First-principles data

r2SCAN meta-GGA run on Mg4SnO5 (I4, no. 79) finished: E_form = -2.48 eV/atom
PET-OMAD-S (machine-learned potential) run on Ba3SrMg2Si4O14 (Cm), +3% uniaxial strain along [010], other dimensions held finished: energy difference ΔE with respect to the unstrained lattice = 6.082 meV/atom, σ (uniaxial, tension positive) = 4.365 GPa
HSE06 hybrid DFT run on ZrTaMo2S8 (Pmm2, no. 25), +2% biaxial strain in the (010) plane finished: average DOS within approximately ±0.4 eV of the Fermi level = 0.273 states/eV per atom
DFT (PBEsol) run on Ru2CuAl6 (C2/c, no. 15) finished: vL (polycrystal) = 5.731 km s⁻¹, polycrystalline shear wave velocity = 2.583 km s⁻¹, elastic Debye temperature θD = 341.8 K